First-principles data

[LAK on r2SCAN geometries] reduced-density amorphous InGaZnO4 (ρ = 5.53 g cm⁻³), In atom (neighbours O at 2.09, 2.10, 2.17, 2.21, 2.32 and 2.40 Å; nearest metal Zn at 3.06 Å; 7.09 Å from the defect) at an O vacancy holding one H (charge 0; as H on metal; the missing O was bonded to 1 In, 2 Ga and 1 Zn; nearest metals Ga at 1.8 Å, In at 2.5 Å, Ga at 2.6 Å, Zn at 2.6 Å and Zn at 3.3 Å) (remark: a learned potential made the glass; it may ionize in a larger cell; this form is never the stable one in HSE06): net s spin on the atom (in its PAW sphere) = 0.002 electrons, net p spin on the atom (in its PAW sphere) = 0.000 electrons, net d spin on the atom (in its PAW sphere) = 0.000 electrons